rVV10 gives C22H12Se4 in P-1 a bulk modulus of 16 GPa.

PBEsol gives AuGaS$_2$ in P4$_2$/m, #84 a bulk modulus of 8 GPa.